First-principles data

According to PET-OMat-S (machine-learned potential), SrNiAl2 (Cmcm) has a bulk elastic modulus of 57 GPa.
According to PBEsol, TiCo3Al2 (P4/mmm) has a bulk elastic modulus of 188 GPa.
At the SevenNet-0 (machine-learned potential) level, Cs2Na2MgCd3Sb4 (Cm) shows a bulk elastic modulus of 17 GPa.
At the PET-OMat-S (machine-learned potential) level, Cu4Sn3Pb5 (P-43m) shows a bulk elastic modulus of 52 GPa.